Y5Ir4Zn (No. 123) was studied in r²SCAN, where its energy width ΔE of the hyperbolic window equals 0.00 eV and its mean imaginary part of the interband dielectric function from 800 to 2500 nm equals 50.